{"formula": "amorphous indium-gallium oxide (1:1 In:Ga)", "case": "In atom (with a share of the trapped electrons; neighbours O at 2.11, 2.20, 2.24 and 2.33 Å; nearest metal In at 2.66 Å; 3.5 Å from the defect) at interstitial H (charge -1; as a hydroxyl; nearest metals Ga at 2.3 Å, Ga at 2.6 Å, In at 2.6 Å, Ga at 2.6 Å and In at 2.7 Å)", "xc": "HSE06 on r²SCAN geometries", "remark": "such values missed their lab check, which had only other elements; a learned potential made the glass; metals trap two of the electrons, and in HSE06 such forms are almost never as stable as charge +1; includes a lasting rearrangement of the glass", "QCC C_Q for In-115 [MHz]": -292, "EFG asymmetry parameter η": 0.63}
{"formula": "TaN", "sg": "P-6m2", "case": "WC-type structure, in shear on (11-20) along [0001], other stresses relaxed", "xc": "RPBE", "true (Cauchy) shear stress when sheared by 1.4% [GPa]": 3.12, "true (Cauchy) shear stress when sheared by 3.5% [GPa]": 7.73, "true (Cauchy) shear stress when sheared by 7% [GPa]": 15.0, "true (Cauchy) shear stress when sheared by 10.5% [GPa]": 21.3, "true (Cauchy) shear stress when sheared by 14% [GPa]": 26.4}
{"formula": "aqueous oxidation of the Si-Sb bond of Si(OH)3-SbH2 (a cluster model of antimony-doped silicon) by peracetic acid", "case": "3 additional explicit water molecules, 1 M etchant, single-step oxidation", "xc": "ωB97M-V/SMD//B3LYP-D4", "remark": "this method missed its lab check; the change with temperature is unreliable", "overall free-energy barrier ΔG‡ (80 °C, largest climb from the reactants or any earlier minimum) [kJ mol⁻¹]": 85.5, "log10 k (Eyring, per bond, k in s⁻¹, 80 °C, 1 M etchant)": 0.2}
{"formula": "acetic acid adsorbed on GaN(0001), with H on three in four of the top Ga atoms", "case": "non-dissociative adsorption, θ = 0.95 nm⁻²", "xc": "ωB97M-V//r²SCAN+rVV10", "remark": "not checked against measurements; the slab has an unscreened polarization field; at best metastable, as a reacted form is lower in r2SCAN+rVV10", "adsorption energy, defined as E(adsorbate/surface) − E(surface) − E(free adsorbate) [eV]": -1.66}
{"formula": "cubic ordered Mg0.75Cd0.25Te", "sg": "P-43m", "case": "Br substitutional on Te, ordered alloy", "xc": "DD-RSH-CAM", "remark": "this method missed its lab check", "maximum stable charge state, q_max [e]": 1, "lowest stable defect charge state [e]": -1}
{"formula": "cubic C", "sg": "Fd-3m", "case": "substitutional N atom neighboring a substitutional S atom, charge 0, spin 1/2, about Cs symmetry, nucleus: C with 4 C at 1.54 to 1.56 Å, 2.47 Å from the atom with the most spin, mean of 2 alike", "xc": "r²SCAN on HSE06 geometries", "remark": "this charge is never the stable one", "spin-up minus spin-down electron count in the atom's Voronoi cell [electrons]": 0.022}
{"formula": "reaction Rh(Me-amd)(CO)2* + O* → Rh(CH3NC(CH3)NCH2)(CO)2* + OH* on Rh(111) precovered with 10.2 O per nm²", "case": "1.57 nm² cell, Me-amd: N,N'-dimethylacetamidinate", "xc": "harmonic transition-state theory on RPBE//rev-vdW-DF2", "remark": "the barrier may be too high, as the path starts above the reactants' lowest state; may be too fast, as any rise to the separated fragments isn't counted", "log10 of the site-normalized forward rate constant in s⁻¹ at unit coverages, 200 °C": 13.0, "log10 of the site-normalized forward rate constant in s⁻¹ at unit coverages, 300 °C": 13.1, "log10 of the site-normalized forward rate constant in s⁻¹ at unit coverages, 400 °C": 13.1}
{"formula": "gaseous SbCl2(NEtMe)⁺", "case": "doublet, cation of: dichloro(ethylmethylamido)antimony", "xc": "ωB97X-D3(BJ)", "remark": "the ion is at best metastable", "vibrational zero-point energy [eV]": 3.052}
{"formula": "alpha-Al2O3", "sg": "R-3c", "case": "Zn substitutional on Al neighboring H at an interstitial site, net spin moment: 0 μB for charge 0, 1 μB for charge -1, metastable defect configuration for charge 0", "xc": "DD-r²SCAN + one-dimensional multiphonon theory with HSE06 coupling", "remark": "one charge is never the lowest (negative U); one vibration describes it poorly; from an extrapolated curve; such values missed their lab check badly, and real capture can be far faster", "direct multiphonon electron capture cross-section at 300 K, charge state 0 [cm²]": 9.8e-17}
{"formula": "elementary step Ir(hfac)(CO)2* → Ir(hfac)(CO)* + CO* on O-precovered Ir(211) (7.7 O/nm²)", "case": "1.82 nm² cell, hfac: hexafluoroacetylacetonate", "xc": "rev-vdW-DF2", "remark": "the barrier may be far too high, as the path may not begin at the reactant's lowest pose", "iridium-carbon distance in the activated complex (bond being broken) [angstrom]": 2.23, "imaginary frequency of the transition state (magnitude, rigid slab) [cm-1]": 81, "total net Bader charge of the adsorbed species in the TS geometry [e]": -0.05, "ΔE_ZPE‡ for the forward reaction [eV]": -0.04}
{"formula": "cleavage of the Ti–O bond of TiF3–OSi(OH)3, a molecular model of titanium silicate, by HF together with H3O⁺ in water", "case": "with 3 extra waters treated explicitly, 1 mol L⁻¹ preassembled etchant, metal first coordinates the incoming group", "xc": "ωB97M-V/C-PCM//B3LYP-D4", "remark": "this method missed its lab check; the metal has fewer neighbors than in many solids, so may react far more easily than its film; the metal may hold too few waters; ωB97M-V's barriers on metals are below measured ones; forms with a further bridge, which can be much lower, were left out", "overall free-energy barrier ΔG‡ (25 °C, largest climb from the reactants or any earlier minimum) [kJ mol⁻¹]": 38.5, "log10 of the Eyring rate constant per bond (s⁻¹) at 25 °C and 1 M preassociated etchant": 6.0}
{"formula": "Na/Nb co-doped CaTiO3 perovskite (2 Na replacing Ca and 2 Nb replacing Ti per 8 f.u.)", "case": "one quasi-random realization, no residual stress", "xc": "r²SCAN+rVV10", "remark": "not checked against measurements; the perovskite cell's tilts and polarity may come from its cation order", "formation energy relative to 0.75 perovskite CaTiO3 + 0.25 perovskite NaNbO3 [meV per formula unit]": 33.3}
{"formula": "the transition state for diffusion of O into the Co/Si-terminated CoSi2(110) surface", "case": "the most weakly bound atom of an adsorbed layer of 4.9 O atoms/nm² (4 per cell), with the others left on the surface, between its most stable site on the surface and that up to 2.15 Å deep", "xc": "rev-vdW-DF2", "wavenumber ν̃ of the lower of two localised O modes across the path in a static lattice [cm-1]": 409, "frequency ν of the stiffer of the two O vibrations perpendicular to the diffusion path, host held fixed [cm-1]": 652}
{"formula": "initially bare Ge(100), with buckled dimers (p(2×2)), then modified (added HCl: 3.1 per nm²)", "case": "recoil ejection of Cl from the surface, kick along the outward normal to the Cl atom, which has 1 Cl-Ge bond to the surface and is outermost, 1.28 nm² cell at 0 K, one trajectory after a recoil of 4.051 eV", "xc": "r²SCAN molecular dynamics", "vertical rise Δz of Cl at 13.11 fs [angstrom]": 0.58, "vertical rise Δz of Cl at 26.3 fs [angstrom]": 1.07, "vertical rise Δz of Cl at 41.7 fs [angstrom]": 1.54, "vertical rise Δz of Cl at 61.5 fs [angstrom]": 2.00, "vertical rise Δz of Cl at 87.9 fs [angstrom]": 2.50}
{"formula": "gas-phase dissociative ionization e⁻ + B(CH2SiMe3)Cl2 → B(CH2SiMe3)Cl + Cl⁺ + 2 e⁻", "xc": "CCSD(T)//ωB97X-D3(BJ)", "remark": "not checked against measurements", "thermochemical threshold at 0 K [eV]": 18.10}
{"formula": "one Br atom on free-standing graphene with a six-atom hole (one ring) whose 6 rim atoms are replaced by N", "xc": "RPBE-D3(0) on r²SCAN+rVV10 geometries", "remark": "r2SCAN+rVV10 missed the one such barrier measured; partly strain, at r2SCAN+rVV10's lattice constant", "energy barrier for passing through the sheet from the landing site [eV]": 0.58, "energy of the penetration transition state with respect to the isolated atom [eV]": 0.09, "ETS for penetration relative to ½ Br2 [eV]": 1.21, "transition-state energy for passing through, relative to an adatom on the pristine sheet [eV]": 0.89}